C₁₁H₁₁ClN₂O (P2₁) / r²SCAN+rVV10 shifted to the HSE06 gap / direct absorption onset at α = 1 μm⁻¹ 3.61 eV / calculated absorption onset energy minus bandgap 0.00 eV / direct absorption onset at α = 10 μm⁻¹ 3.62 eV / coefficient of direct absorption for 589 nm light 0.00 per μm / theoretical maximum power conversion efficiency of a 0.5 μm thick solar cell from direct absorption 0.8 %
LiBaPO4 (P31c) / r²SCAN shifted to the HSE06 gap / direct absorption onset at α = 1 μm⁻¹ 7.46 eV / calculated absorption onset energy minus bandgap 1.09 eV / direct absorption onset at α = 10 μm⁻¹ 7.65 eV / coefficient of direct absorption for 589 nm light 0.00 per μm / theoretical maximum power conversion efficiency of a 0.5 μm thick solar cell from direct absorption 0.0 %
C₁₂H₁₂N₂O₇ (P2₁2₁2) / r²SCAN+rVV10 shifted to the HSE06 gap / direct absorption onset at α = 1 μm⁻¹ 4.35 eV / calculated absorption onset energy minus bandgap 0.42 eV / direct absorption onset at α = 10 μm⁻¹ 4.54 eV / coefficient of direct absorption for 589 nm light 0.00 per μm / theoretical maximum power conversion efficiency of a 0.5 μm thick solar cell from direct absorption 0.0 %
Fe₂Nd₂O₃Se₂ (I4/mmm) / r²SCAN shifted to the HSE06 gap (remark: 4f levels left out) / direct absorption onset at α = 1 μm⁻¹ 3.25 eV / calculated absorption onset energy minus bandgap 0.35 eV / direct absorption onset at α = 10 μm⁻¹ 3.29 eV / coefficient of direct absorption for 589 nm light 0.00 per μm / theoretical maximum power conversion efficiency of a 0.5 μm thick solar cell from direct absorption 2.4 %
C₁₀H₁₂F₂O₂S (P2₁) / r²SCAN+rVV10 shifted to the HSE06 gap / direct absorption onset at α = 1 μm⁻¹ 4.89 eV / calculated absorption onset energy minus bandgap 0.31 eV / direct absorption onset at α = 10 μm⁻¹ 5.07 eV / coefficient of direct absorption for 589 nm light 0.00 per μm / theoretical maximum power conversion efficiency of a 0.5 μm thick solar cell from direct absorption 0.0 %
F₄LiTlZn (P2₁/m) / r²SCAN shifted to the HSE06 gap / direct absorption onset at α = 1 μm⁻¹ 5.29 eV / calculated absorption onset energy minus bandgap 0.05 eV / direct absorption onset at α = 10 μm⁻¹ 5.55 eV / coefficient of direct absorption for 589 nm light 0.00 per μm / theoretical maximum power conversion efficiency of a 0.5 μm thick solar cell from direct absorption 0.0 %
Li₆O₆RbTa (R3̄m) / r²SCAN shifted to the HSE06 gap / direct absorption onset at α = 1 μm⁻¹ 6.51 eV / calculated absorption onset energy minus bandgap 0.38 eV / direct absorption onset at α = 10 μm⁻¹ 6.64 eV / coefficient of direct absorption for 589 nm light 0.00 per μm / theoretical maximum power conversion efficiency of a 0.5 μm thick solar cell from direct absorption 0.0 %
CFLaN₂ (P2₁/m) / r²SCAN shifted to the HSE06 gap / direct absorption onset at α = 1 μm⁻¹ 4.49 eV / calculated absorption onset energy minus bandgap 0.30 eV / direct absorption onset at α = 10 μm⁻¹ 4.90 eV / coefficient of direct absorption for 589 nm light 0.00 per μm / theoretical maximum power conversion efficiency of a 0.5 μm thick solar cell from direct absorption 0.0 %
FePa2GeO8 (Cmmm) / r²SCAN+U shifted to the HSE06 gap / direct absorption onset at α = 1 μm⁻¹ 3.34 eV / calculated absorption onset energy minus bandgap 0.13 eV / direct absorption onset at α = 10 μm⁻¹ 4.60 eV / coefficient of direct absorption for 589 nm light 0.00 per μm / theoretical maximum power conversion efficiency of a 0.5 μm thick solar cell from direct absorption 1.5 %
Th(C₂O₄)₂·4H₂O (C2/c) / r²SCAN+rVV10 shifted to the HSE06 gap / direct absorption onset at α = 1 μm⁻¹ 5.48 eV / calculated absorption onset energy minus bandgap 0.45 eV / direct absorption onset at α = 10 μm⁻¹ 6.11 eV / coefficient of direct absorption for 589 nm light 0.00 per μm / theoretical maximum power conversion efficiency of a 0.5 μm thick solar cell from direct absorption 0.0 %
ClH₄Tl (C2/m) / r²SCAN shifted to the HSE06 gap + SOC / direct absorption onset at α = 1 μm⁻¹ 3.39 eV / calculated absorption onset energy minus bandgap 0.01 eV / direct absorption onset at α = 10 μm⁻¹ 3.63 eV / coefficient of direct absorption for 589 nm light 0.00 per μm / theoretical maximum power conversion efficiency of a 0.5 μm thick solar cell from direct absorption 1.7 %
monoclinic Co₂Na₂O₆Te / r²SCAN+U shifted to the HSE06 gap / direct absorption onset at α = 1 μm⁻¹ 4.04 eV / calculated absorption onset energy minus bandgap 1.05 eV / direct absorption onset at α = 10 μm⁻¹ 5.15 eV / coefficient of direct absorption for 589 nm light 0.00 per μm / theoretical maximum power conversion efficiency of a 0.5 μm thick solar cell from direct absorption 0.3 %
MgNd₂O₆Sn (P2₁/c) / r²SCAN shifted to the HSE06 gap (remark: 4f levels left out) / direct absorption onset at α = 1 μm⁻¹ 5.98 eV / calculated absorption onset energy minus bandgap 0.11 eV / direct absorption onset at α = 10 μm⁻¹ 6.42 eV / coefficient of direct absorption for 589 nm light 0.00 per μm / theoretical maximum power conversion efficiency of a 0.5 μm thick solar cell from direct absorption 0.0 %
Ag₂C₂MgO₆ (C2/m) / r²SCAN shifted to the HSE06 gap / direct absorption onset at α = 1 μm⁻¹ 4.00 eV / calculated absorption onset energy minus bandgap 0.97 eV / direct absorption onset at α = 10 μm⁻¹ 6.22 eV / coefficient of direct absorption for 589 nm light 0.00 per μm / theoretical maximum power conversion efficiency of a 0.5 μm thick solar cell from direct absorption 0.3 %
HO₇P₂V (P2₁) / r²SCAN+U shifted to the HSE06 gap / direct absorption onset at α = 1 μm⁻¹ 3.22 eV / calculated absorption onset energy minus bandgap 0.04 eV / direct absorption onset at α = 10 μm⁻¹ 5.75 eV / coefficient of direct absorption for 589 nm light 0.00 per μm / theoretical maximum power conversion efficiency of a 0.5 μm thick solar cell from direct absorption 2.2 %
AgF₆PbY (P3̄1c) / r²SCAN shifted to the HSE06 gap / direct absorption onset at α = 1 μm⁻¹ 5.62 eV / calculated absorption onset energy minus bandgap 0.50 eV / direct absorption onset at α = 10 μm⁻¹ 6.74 eV / coefficient of direct absorption for 589 nm light 0.00 per μm / theoretical maximum power conversion efficiency of a 0.5 μm thick solar cell from direct absorption 0.0 %
BaF₇MnV (C2/c) / r²SCAN+U shifted to the HSE06 gap / direct absorption onset at α = 1 μm⁻¹ 3.72 eV / calculated absorption onset energy minus bandgap 0.34 eV / direct absorption onset at α = 10 μm⁻¹ 7.53 eV / coefficient of direct absorption for 589 nm light 0.00 per μm / theoretical maximum power conversion efficiency of a 0.5 μm thick solar cell from direct absorption 0.7 %
C₁₄H₁₆O₄Se (C2/c) / r²SCAN+rVV10 shifted to the HSE06 gap / direct absorption onset at α = 1 μm⁻¹ 4.82 eV / calculated absorption onset energy minus bandgap 0.06 eV / direct absorption onset at α = 10 μm⁻¹ 4.87 eV / coefficient of direct absorption for 589 nm light 0.00 per μm / theoretical maximum power conversion efficiency of a 0.5 μm thick solar cell from direct absorption 0.0 %
C₉H₁₂N₂O (P2₁) / r²SCAN+rVV10 shifted to the HSE06 gap / direct absorption onset at α = 1 μm⁻¹ 3.81 eV / calculated absorption onset energy minus bandgap 0.01 eV / direct absorption onset at α = 10 μm⁻¹ 3.85 eV / coefficient of direct absorption for 589 nm light 0.00 per μm / theoretical maximum power conversion efficiency of a 0.5 μm thick solar cell from direct absorption 0.2 %
Cl₄MnSr (I4₁/amd) / r²SCAN+U+rVV10 shifted to the HSE06 gap / direct absorption onset at α = 1 μm⁻¹ 5.77 eV / calculated absorption onset energy minus bandgap 0.05 eV / direct absorption onset at α = 10 μm⁻¹ 6.10 eV / coefficient of direct absorption for 589 nm light 0.00 per μm / theoretical maximum power conversion efficiency of a 0.5 μm thick solar cell from direct absorption 0.0 %
FrHMnO₁₀P₃ (C2) / r²SCAN+U shifted to the HSE06 gap / direct absorption onset at α = 1 μm⁻¹ 3.22 eV / calculated absorption onset energy minus bandgap 0.37 eV / direct absorption onset at α = 10 μm⁻¹ 6.55 eV / coefficient of direct absorption for 589 nm light 0.00 per μm / theoretical maximum power conversion efficiency of a 0.5 μm thick solar cell from direct absorption 2.3 %
RbVOF3 (Pbam) / r²SCAN+U shifted to the HSE06 gap / direct absorption onset at α = 1 μm⁻¹ 4.38 eV / calculated absorption onset energy minus bandgap 0.00 eV / direct absorption onset at α = 10 μm⁻¹ 5.77 eV / coefficient of direct absorption for 589 nm light 0.00 per μm / theoretical maximum power conversion efficiency of a 0.5 μm thick solar cell from direct absorption 0.0 %
LiNaO₃Pb (C2/m) / r²SCAN shifted to the HSE06 gap / direct absorption onset at α = 1 μm⁻¹ 3.20 eV / calculated absorption onset energy minus bandgap 0.40 eV / direct absorption onset at α = 10 μm⁻¹ 3.63 eV / coefficient of direct absorption for 589 nm light 0.00 per μm / theoretical maximum power conversion efficiency of a 0.5 μm thick solar cell from direct absorption 2.7 %
Li3B5O8(OH)2 (P41212) / r²SCAN shifted to the HSE06 gap / direct absorption onset at α = 1 μm⁻¹ 8.53 eV / calculated absorption onset energy minus bandgap 0.66 eV / direct absorption onset at α = 10 μm⁻¹ 9.00 eV / coefficient of direct absorption for 589 nm light 0.00 per μm / theoretical maximum power conversion efficiency of a 0.5 μm thick solar cell from direct absorption 0.0 %
Li₂O₄Rb₂Sn (C2/m) / r²SCAN shifted to the HSE06 gap / direct absorption onset at α = 1 μm⁻¹ 4.70 eV / calculated absorption onset energy minus bandgap 0.40 eV / direct absorption onset at α = 10 μm⁻¹ 5.34 eV / coefficient of direct absorption for 589 nm light 0.00 per μm / theoretical maximum power conversion efficiency of a 0.5 μm thick solar cell from direct absorption 0.0 %
C₁₄H₇Cl₂FN₂O₃ (P1̄) / r²SCAN+rVV10 shifted to the HSE06 gap / direct absorption onset at α = 1 μm⁻¹ 3.22 eV / calculated absorption onset energy minus bandgap 0.02 eV / direct absorption onset at α = 10 μm⁻¹ 3.40 eV / coefficient of direct absorption for 589 nm light 0.00 per μm / theoretical maximum power conversion efficiency of a 0.5 μm thick solar cell from direct absorption 2.7 %
MgO₃Zn₂ (P3̄m1) / r²SCAN shifted to the HSE06 gap / direct absorption onset at α = 1 μm⁻¹ 4.70 eV / calculated absorption onset energy minus bandgap 0.94 eV / direct absorption onset at α = 10 μm⁻¹ 5.06 eV / coefficient of direct absorption for 589 nm light 0.00 per μm / theoretical maximum power conversion efficiency of a 0.5 μm thick solar cell from direct absorption 0.0 %
C6H12O (Pc) / r²SCAN+rVV10 shifted to the HSE06 gap / direct absorption onset at α = 1 μm⁻¹ 7.51 eV / calculated absorption onset energy minus bandgap 0.35 eV / direct absorption onset at α = 10 μm⁻¹ 8.12 eV / coefficient of direct absorption for 589 nm light 0.00 per μm / theoretical maximum power conversion efficiency of a 0.5 μm thick solar cell from direct absorption 0.0 %
MnSeO₃ (manganese selenite) (P2₁/c) / r²SCAN+U shifted to the HSE06 gap / direct absorption onset at α = 1 μm⁻¹ 4.89 eV / calculated absorption onset energy minus bandgap 0.15 eV / direct absorption onset at α = 10 μm⁻¹ 5.30 eV / coefficient of direct absorption for 589 nm light 0.00 per μm / theoretical maximum power conversion efficiency of a 0.5 μm thick solar cell from direct absorption 0.0 %
Sr3CaH4Br4 (P4mm) / r²SCAN+rVV10 shifted to the HSE06 gap / direct absorption onset at α = 1 μm⁻¹ 5.28 eV / calculated absorption onset energy minus bandgap 0.46 eV / direct absorption onset at α = 10 μm⁻¹ 5.79 eV / coefficient of direct absorption for 589 nm light 0.00 per μm / theoretical maximum power conversion efficiency of a 0.5 μm thick solar cell from direct absorption 0.0 %
C13H19NO7 (P21) / r²SCAN+rVV10 shifted to the HSE06 gap / direct absorption onset at α = 1 μm⁻¹ 4.65 eV / calculated absorption onset energy minus bandgap 0.00 eV / direct absorption onset at α = 10 μm⁻¹ 4.90 eV / coefficient of direct absorption for 589 nm light 0.00 per μm / theoretical maximum power conversion efficiency of a 0.5 μm thick solar cell from direct absorption 0.0 %
RbZr₂(PO₄)₃ (rubidium zirconium phosphate) (R3̄c) / r²SCAN shifted to the HSE06 gap / direct absorption onset at α = 1 μm⁻¹ 6.48 eV / calculated absorption onset energy minus bandgap 0.15 eV / direct absorption onset at α = 10 μm⁻¹ 6.60 eV / coefficient of direct absorption for 589 nm light 0.00 per μm / theoretical maximum power conversion efficiency of a 0.5 μm thick solar cell from direct absorption 0.0 %